crystal  system  functional  remark  result
breakup of surface-bound Ta(CH3)NCl2 into surface-bound Ta(CH3)Cl2 and N fragments on (10-11)-oriented, N-terminated epsilon-phase TaN  -  r2SCAN+rVV10//rev-vdW-DF2  the same calculation in rev-vdW-DF2 missed its lab check; the saddle has no imaginary mode on a rigid slab  forward activation barrier from the adsorbed reactant 1.29 eV
reaction Ru(hfac)2(CO)2* → Ru(CF3C(O)CC(CF3)O)(hfac)(CO)2* + H* on Ru(0001) precovered with 15.7 Zn per nm²  1.59 nm² cell, hfac: hexafluoroacetylacetonate  RPBE//rev-vdW-DF2  the barrier may be too high, as the path starts above the reactants' lowest state; the reactant is unbound in this method, so this means little  forward activation barrier from the adsorbed reactant 4.57 eV
decomposition of SiH3CH3* to CH3* + SiH3* on t-MoSi2(112) with Si termination and a precoverage of 19.4 Mo/nm²  lateral cell area: 1.24 nm²  rev-vdW-DF2  this method missed its lab check on clean surfaces' barriers; an adsorbed state may be short-lived; it may split as it lands  forward activation barrier from the adsorbed reactant 0.44 eV
reaction Rh(CH2CHCHCH2)(Cp)* → Rh(Cp)* + CH2CHCHCH2* on Rh(211) precovered with 7.9 O per nm²  lateral cell area: 1.78 nm²  rev-vdW-DF2  this method missed its lab check on clean surfaces' barriers; the surface itself rearranges; the layer rearranges into a higher form than its reference, and a lower one may exist; only an estimate, as no saddle converged  forward activation barrier from the adsorbed reactant 0.51 eV; apparent activation barrier, referenced to the gas-phase reactant -1.43 eV
the reaction IrO(hfac)* → Ir(hfac)* + O* on Ir(100)  hfac: hexafluoroacetylacetonate  rev-vdW-DF2  this method missed its lab check; the barrier may be far too high, as the path may not begin at the reactant's lowest pose  forward activation barrier from the adsorbed reactant 0.75 eV
the reaction H2O* → OH* + H* on Si-terminated tetragonal WSi2(112) precovered with 14.5 O per nm²  1.24 nm² cell  optB88-vdW//rev-vdW-DF2  the same calculation in rev-vdW-DF2 missed its lab check on clean surfaces' barriers; the surface itself rearranges; the layer rearranges into a higher form than its reference, and a lower one may exist; the layer has a lower arrangement that the search missed; may include a further rebuilding of the surface; only an estimate, as no saddle converged  forward activation barrier from the adsorbed reactant 1.58 eV
reaction Al(C2H5)3* → Al(C2H5)2* + C2H5* on Al-terminated Al3Ta(110) precovered with 2.9 N(CH3)2 per nm²  lateral cell area: 1.4 nm²  optB88-vdW//rev-vdW-DF2  the same calculation in rev-vdW-DF2 missed its lab check on clean surfaces' barriers; it may split as it lands; the layer rearranges into a higher form than its reference, and a lower one may exist  forward activation barrier from the adsorbed reactant 0.25 eV
cleavage reaction N2H4(a) → 2 NH2(a) on the (CH3)3CN-covered Mo(321) facet (3.0 (CH3)3CN per square nanometre)  lateral cell area: 1.67 nm²  r2SCAN+rVV10//rev-vdW-DF2  the same calculation in rev-vdW-DF2 missed its lab check on clean surfaces' barriers; the layer has a lower arrangement that the search missed; the layer rearranges into a higher form than its reference, and a lower one may exist; the search may have missed a lower arrangement of the layer  forward activation barrier from the adsorbed reactant 0.29 eV; reverse activation barrier from the separately adsorbed products 3.91 eV
the reaction Al(N(CH3)2)Cl2* → AlCl2* + N(CH3)2* on Al/Cu-terminated θ-CuAl2(101)  -  optB88-vdW//rev-vdW-DF2  the same calculation in rev-vdW-DF2 missed its lab check  forward activation barrier from the adsorbed reactant 0.63 eV; apparent activation barrier, referenced to the gas-phase reactant -1.56 eV
H loss from adsorbed CoH(PF3)4 to give Co(PF3)4* and H* on the Co/Si termination of CoSi(100) after preadsorption of 3.8 I atoms nm⁻²  lateral cell area: 1.56 nm²  RPBE//rev-vdW-DF2  the search may have missed a lower arrangement of the layer; the reactant is unbound in this method, so this means little  forward activation barrier from the adsorbed reactant 1.39 eV
the reaction ZrCl3* → ZrCl2* + Cl* on Al-terminated D023-ZrAl3(110)  -  RPBE//rev-vdW-DF2  -  forward activation barrier from the adsorbed reactant 0.36 eV
the reaction HfHCpN* → HfH(Cp)* + N* on Hf/N-terminated HfN(100)  -  r2SCAN+rVV10//rev-vdW-DF2  the same calculation in rev-vdW-DF2 missed its lab check  forward activation barrier from the adsorbed reactant 2.88 eV
reaction Ni(dmap)2* → Ni(CH3N(CH3)CH2C(CH3)O)(dmap)* + H* on Ni/Si-terminated NiSi(111) precovered with 5.2 Cl per nm²  1.54 nm² cell, dmap: 1-dimethylamino-2-propoxide  optB88-vdW//rev-vdW-DF2  the same calculation in rev-vdW-DF2 missed its lab check on clean surfaces' barriers; the layer rearranges into a higher form than its reference, and a lower one may exist; the search may have missed a lower arrangement of the layer  forward activation barrier from the adsorbed reactant 1.57 eV; apparent activation barrier, referenced to the gas-phase reactant -1.39 eV
splitting of adsorbed Si2H6 into adsorbed SiH3SiH2 and one hydrogen adatom on Si-terminated Mo3Si(110) with silicon predeposited at an areal density of 8.9 atoms/nm²  lateral cell area: 1.35 nm²  optB88-vdW//rev-vdW-DF2  the same calculation in rev-vdW-DF2 missed its lab check on clean surfaces' barriers  forward activation barrier from the adsorbed reactant 0.62 eV; reverse activation barrier from the separately adsorbed products 1.47 eV; apparent activation barrier, referenced to the gas-phase reactant 0.07 eV
reaction AlCl3* → AlCl2* + Cl* on Al-terminated RuAl(100) precovered with 1.9 dmbd per nm²  1.61 nm² cell, dmbd: 2,3-dimethylbutadiene  optB88-vdW//rev-vdW-DF2  the same calculation in rev-vdW-DF2 missed its lab check on clean surfaces' barriers; the saddle has no imaginary mode on a rigid slab; the layer rearranges into a higher form than its reference, and a lower one may exist  forward activation barrier from the adsorbed reactant 1.05 eV; apparent activation barrier, referenced to the gas-phase reactant -1.53 eV
the reaction CH2NCH2* → CH2NCH* + H* on Al-terminated Ni2Al3(10-11)  -  r2SCAN+rVV10//rev-vdW-DF2  the same calculation in rev-vdW-DF2 missed its lab check  forward activation barrier from the adsorbed reactant 0.73 eV
reaction Al(CH3CH(CH2)CH3)2(dmap)* → Al(CH3CH(CH2)CH3)2* + dmap* on Al/Cu-terminated η2-CuAl(001) (axes b < c < a)  dmap: 1-dimethylamino-2-propoxide  r2SCAN+rVV10//rev-vdW-DF2  the same calculation in rev-vdW-DF2 missed its lab check; the barrier may be far too high, as the path may not begin at the reactant's lowest pose  forward activation barrier from the adsorbed reactant 1.74 eV; apparent activation barrier, referenced to the gas-phase reactant -0.78 eV
the reaction CH3C(O)CHC(CH2)O* → CH3C(O)CHCCH2* + O* on Si-terminated IrSi(011) (axes b < a < c) precovered with 2.5 OH per nm²  1.57 nm² cell  r2SCAN+rVV10//rev-vdW-DF2  the same calculation in rev-vdW-DF2 missed its lab check on clean surfaces' barriers  forward activation barrier from the adsorbed reactant 1.42 eV; reverse activation barrier from the separately adsorbed products 0.80 eV; ΔETS relative to the clean surface (gas-phase reference for both) -0.05 eV
the reaction Co(iPr-amd)2* → Co(iPr-amd)* + iPr-amd* on Si-terminated CoSi2(111) precovered with 4.0 I per nm²  1.49 nm² cell, iPr-amd: N,N'-diisopropylacetamidinate  optB88-vdW//rev-vdW-DF2  the same calculation in rev-vdW-DF2 missed its lab check on clean surfaces' barriers; a lower path may have been missed  forward activation barrier from the adsorbed reactant 1.65 eV
reaction Si(CH3)(N(C(CH3)(NCH3))(CH3))* → SiN(C(CH3)(NCH3))(CH3)* + CH3* on Ni(111)  -  rev-vdW-DF2  this method missed its lab check  forward activation barrier from the adsorbed reactant 1.12 eV
Ti(CH3)2* dissociation into Ti(CH3)* and CH3* on the Si/Ti-terminated Ti5Si3(0001) surface  -  RPBE//rev-vdW-DF2  the program warned about an electronic state  forward activation barrier from the adsorbed reactant 0.69 eV
the reaction Ti(N(CH3)2)3(Cp)* → Ti(N(CH3)2)3* + (Cp)* on Si-terminated C54-TiSi2(111) precovered with 8.8 Si per nm²  1.82 nm² cell  optB88-vdW//rev-vdW-DF2  the same calculation in rev-vdW-DF2 missed its lab check on clean surfaces' barriers; the search may have missed a lower arrangement of the layer  forward activation barrier from the adsorbed reactant 1.26 eV; apparent activation barrier, referenced to the gas-phase reactant -0.33 eV; ΔETS relative to the clean surface (gas-phase reference for both) -0.12 eV
splitting of surface-bound CH3CHCH2 into surface-bound CH2CHCH2 and H on the Al/Rh-terminated (110) face of RhAl already carrying 5.9 Al(CH3) adsorbates per square nanometer  lateral cell area: 1.01 nm²  rev-vdW-DF2  this method missed its lab check on clean surfaces' barriers; the layer rearranges into a higher form than its reference, and a lower one may exist  forward activation barrier from the adsorbed reactant 2.52 eV; apparent activation barrier, referenced to the gas-phase reactant 2.32 eV
the reaction SiH(CH3)3* → Si(CH3)3* + H* on Pt(111)  -  rev-vdW-DF2  this method missed its lab check; the path may rise further; it probably has a faster way to split; only an estimate, as no saddle converged  forward activation barrier from the adsorbed reactant 0.50 eV; apparent activation barrier, referenced to the gas-phase reactant -0.01 eV
the reaction Sc(acac)3* → Sc(acac)2* + acac* on Al/Sc-terminated Al3Sc(111) precovered with 6.9 H per nm²  2.03 nm² cell, acac: acetylacetonate  r2SCAN+rVV10//rev-vdW-DF2  the same calculation in rev-vdW-DF2 missed its lab check on clean surfaces' barriers; the search may have missed a lower arrangement of the layer; DFT didn't follow the whole path  forward activation barrier from the adsorbed reactant 1.40 eV; apparent activation barrier, referenced to the gas-phase reactant -0.91 eV; ΔETS relative to the clean surface (gas-phase reference for both) 1.47 eV
SiHI2* dissociation to SiI2* + H* over Si-terminated HfSi(210) (lattice constants b < c < a)  -  r2SCAN+rVV10//rev-vdW-DF2  the same calculation in rev-vdW-DF2 missed its lab check; an adsorbate has partly split  forward activation barrier from the adsorbed reactant 0.55 eV
the reaction SiBrCl2* → SiBrCl* + Cl* on Si-terminated ZrSi2(021) (axes c < a < b)  -  r2SCAN+rVV10//rev-vdW-DF2  the same calculation in rev-vdW-DF2 missed its lab check; the barrier may be too low, as DFT didn't follow the whole path  forward activation barrier from the adsorbed reactant 0.42 eV
*SiH3CH3 → *CH3 + *SiH3 on the Si-terminated (110) facet of Mo5Si3  -  RPBE//rev-vdW-DF2  it probably has a faster way to split  forward activation barrier from the adsorbed reactant 1.95 eV; apparent activation barrier, referenced to the gas-phase reactant 1.45 eV
surface reaction Mo(NH3)(PF3)5(ads) → Mo(NH3)(PF3)4(ads) + PF3(ads) on Mo/N-terminated β-Mo2N(001)  -  r2SCAN+rVV10//rev-vdW-DF2  the same calculation in rev-vdW-DF2 missed its lab check; may include the slab's own magnetism; a lower path, on which other bonds change too, may exist; only an estimate, as no saddle converged  forward activation barrier from the adsorbed reactant 1.22 eV